| Compound | Symmetry | Method | Remark | Result |
|---|---|---|---|---|
| La4PdGa12 | Im-3m | r2SCAN meta-GGA | metallic, and in good metals electrons carry most of the heat | B/G 1.46; vl 4.52 km/s; transverse sound velocity 2.71 km/s; Debye-averaged speed of sound 2.99 km/s; ΘD 324 K; κL,min 0.73 W/(m·K) |
| orthorhombic ZrRh6In5 | Cmmm | r2SCAN meta-GGA | - | EFG tensor eigenvalue Vzz for Zr -0.33 ×10²¹ V/m²; EFG asymmetry (Zr) 0.86; magnitude of CQ(Zr) 1.39 MHz; frequency of the uppermost Zr NQR line 0.375 MHz |